Cr (110) coating on brookite-type TiO$_2$ (110) by r2SCAN+rVV10 -> interfacial spacing d 1.25 Å
Si (100)/hexagonal Si$_3$N$_4$ (10$\bar{1}$0) interface, fit 2 by r2SCAN+rVV10 -> work of separation (WoS) 2.69 J m⁻², minimum distance across the interface d$_{min}$ 1.82 Å, interface dipole potential step ΔV 0.0359 eV
AgIn$_5$Se$_8$ (001) with a Ba$_2$ZrS$_4$ (001) overlayer by r2SCAN+rVV10 with HSE06 band edges -> valence band step from AgIn$_5$Se$_8$ to Ba$_2$ZrS$_4$ 0.194 eV, conduction band step from AgIn$_5$Se$_8$ to Ba$_2$ZrS$_4$ 0.374 eV
cubic SrZrO$_3$ (100)/hexagonal MoTe$_2$ (0001) interface by r2SCAN+rVV10 -> work of separation (WoS) 0.497 J m⁻², minimum distance across the interface d$_{min}$ 3.25 Å, interface dipole potential step ΔV -0.0212 eV
P63/mmc TiSe(10-10) on P4/nmm Ta2Se(001) by r2SCAN+rVV10 -> work of separation (WoS) 0.565 J m⁻², minimum distance across the interface d$_{min}$ 3.06 Å, ΔΦ (TiSe relative to Ta$_2$Se) 0.206 eV
AlP (110) with a rhombohedral LaAlO$_3$ (10$\bar{1}$4) overlayer by r2SCAN+rVV10 with HSE06 band edges -> valence band step from AlP to LaAlO$_3$ -3.17 eV, conduction band step from AlP to LaAlO$_3$ -0.188 eV
Au (111)/BaO$_2$H$_2$ (001) interface by r2SCAN+rVV10 -> minimum distance across the interface d$_{min}$ 2.22 Å, interface dipole potential step ΔV 1.73 eV
ScB$_{12}$ (100)/TiSi (110) interface by r2SCAN+rVV10 -> work of separation (WoS) 2.96 J m⁻², minimum distance across the interface d$_{min}$ 2.01 Å, ΔΦ (ScB$_{12}$ relative to TiSi) 0.917 eV
Si$_3$Ge (112) [diamond structure (110)]/KErTe$_2$ (10$\bar{1}$4) interface by r2SCAN+rVV10 -> work of separation (WoS) 0.689 J m⁻², minimum distance across the interface d$_{min}$ 2.60 Å, interface dipole potential step ΔV 1.02 eV
monolayer MoSe2 on Ga(010) by r2SCAN+rVV10 with HSE06 band edges (remark: this method failed a lab check: a barrier's change between two contacts, against spectra) -> electron injection barrier 0.674 eV, hole injection barrier 1.13 eV
InP (110) with a SnSe (010) (Cmcm) overlayer, fit 2 by r2SCAN+rVV10 with HSE06 band edges -> valence band step from InP to SnSe 0.719 eV, conduction band step from InP to SnSe -0.174 eV
CuTe (001)/ZnIn$_2$Te$_4$ (100) interface by r2SCAN+rVV10 (remark: this method failed a lab check: work of separation) -> work of separation (WoS) 0.180 J m⁻²
Ba on AlP(110) by r2SCAN meta-GGA -> interfacial energy -1.23 J m⁻²
P-3m1 TiS2(0001) on Pm-3m SrZrO3(100) by r2SCAN+rVV10 with HSE06 band edges -> valence band step from SrZrO$_3$ to TiS$_2$ 0.467 eV, conduction band step from SrZrO$_3$ to TiS$_2$ -3.77 eV
WS$_2$ (0001) with a La$_2$Pd$_2$O$_5$ (110) overlayer by r2SCAN+rVV10 with HSE06 band edges -> valence band step from WS$_2$ to La$_2$Pd$_2$O$_5$ -0.265 eV, conduction band step from WS$_2$ to La$_2$Pd$_2$O$_5$ 1.09 eV
ZrS$_2$ (0001)/Rb$_2$SnCl$_6$ (111) interface by r2SCAN+rVV10 -> work of separation (WoS) 0.266 J m⁻², minimum distance across the interface d$_{min}$ 3.62 Å, interface dipole potential step ΔV 0.123 eV
P42/mnm Ti2N(210) on P312 SrGeTeO6(11-20) by r2SCAN+rVV10 -> minimum distance across the interface d$_{min}$ 1.90 Å, interface dipole potential step ΔV -0.899 eV
Pmc21 ScAlN2(010) [wurtzite (10-10)] on Pna21 ZnSiN2(010), fit 2 by r2SCAN+rVV10 with HSE06 band edges -> valence band step from ZnSiN$_2$ to ScAlN$_2$ 0.299 eV, conduction band step from ZnSiN$_2$ to ScAlN$_2$ -0.371 eV
Y$_3$Ag/SiO$_2$ interface by r2SCAN with HSE06 band edges (remark: a learned potential made the glass; doubtful) -> hole injection barrier 5.94 eV
CuSe$_2$ (010)/Rb$_2$PbCl$_6$ (110) interface by r2SCAN+rVV10 -> minimum distance across the interface d$_{min}$ 2.43 Å, interface dipole potential step ΔV -1.10 eV
Gd$_3$NbO$_7$ (100)/Ta$_3$N$_5$ (001) interface by r2SCAN+rVV10 -> work of separation (WoS) 2.31 J m⁻², minimum distance across the interface d$_{min}$ 2.01 Å, interface dipole potential step ΔV -2.50 eV
monolayer HfS2 on CoSi2(111) by r2SCAN+rVV10 -> work of adhesion W$_{adh}$ for rigid separation 0.455 J m⁻², height of the monolayer above the substrate surface 2.63 Å, work function Φ of the contact 5.14 eV, VL shift on addition of the two-dimensional layer -0.0328 eV
Nd (0001)/LaSe (100) interface, fit 2 by r2SCAN+rVV10 -> work of separation (WoS) 1.27 J m⁻², minimum distance across the interface d$_{min}$ 2.99 Å, ΔΦ (Nd relative to LaSe) 1.06 eV
Li (110)/ThCu$_2$P$_2$ (0001) interface by r2SCAN+rVV10 (remark: this method failed a lab check: work of separation) -> work of separation (WoS) 1.72 J m⁻²